DFT results

## CaIr2Sn2 [Cmme], Zr dopant on a Ca site, 1 out of 6
vdW-DF3-opt2 results
electronic density of states near the Fermi level (within about 0.4 eV): 0.444 states/eV per atom

## Mo6CoAg [Pm-3], neutral Co-on-Ag antisite defect, 32-atom supercell
hybrid DFT (HSE06) results
electronic density of states near the Fermi level (within about 0.4 eV): 0.568 states/eV per atom
spin polarisation of the electronic states near the Fermi level: -0.81 %
largest single-site spin moment (m_max): 2.302 Bohr magnetons

## Ta7Mo [Pmmm], neutral Ta vacancy (site 4 of 5), 32-atom supercell
hybrid DFT (HSE06) results
electronic density of states near the Fermi level (within about 0.4 eV): 0.921 states/eV per atom

## MgY3C [Pm-3m], neutral Mg vacancy, 40-atom supercell
hybrid DFT (HSE06) results
electronic density of states near the Fermi level (within about 0.4 eV): 0.648 states/eV per atom

## BaMo3Se3 [P6_3/m]
r2SCAN+D3(BJ)-ATM results
electronic density of states near the Fermi level (within about 0.4 eV): 0.408 states/eV per atom

## HfRh6Sb [P4/mmm], neutral Sb vacancy, 32-atom supercell
optB86b-vdW results
electronic density of states near the Fermi level (within about 0.4 eV): 0.876 states/eV per atom

## BaPtSn3 [I4mm]
DFT (r2SCAN) results
electronic density of states near the Fermi level (within about 0.4 eV): 0.325 states/eV per atom

## Ba3Sc2BiO9 [P-3m1], neutral Sc-on-Ba antisite defect (site 1 of 2), 30-atom supercell
DFT (PBEsol) results
electronic density of states near the Fermi level (within about 0.4 eV): 0.490 states/eV per atom

## Ir3Ge [I4/mcm]
rMS-RPBEl results
electronic density of states near the Fermi level (within about 0.4 eV): 0.613 states/eV per atom

## Hf4ZnN3 [P6_3/mmc], Mg dopant on a Zn site, 1 out of 6
r2SCAN+rVV10 results
electronic density of states near the Fermi level (within about 0.4 eV): 0.322 states/eV per atom

## AgGa2Se4 [I-4], Zn dopant on a Ga site (site 2 of 2), 1 out of 10
DFT (r2SCAN) results
electronic density of states near the Fermi level (within about 0.4 eV): 0.641 states/eV per atom

## Zr5Ti2N7 [I4/mmm], Nb dopant on a Ti site, Nb doping level: 25%
hybrid DFT (HSE06) results
electronic density of states near the Fermi level (within about 0.4 eV): 0.322 states/eV per atom